DFT results

DFT-PBEsol run on rhombohedral InAlAsSb (R3m), (112̄0) face, 4.3 Å thick film finished: average distance from each atom to its closest neighbor = 2.529 Å, distance between the top and bottom atomic planes of the slab = 3.151 Å, minimum distance between any two atoms = 2.411 Å
DFT-PBE run on β-Ge3N4 (P63/m), (0001) surface, 4.6 Å film finished: CBM depth below vacuum = 5.6 eV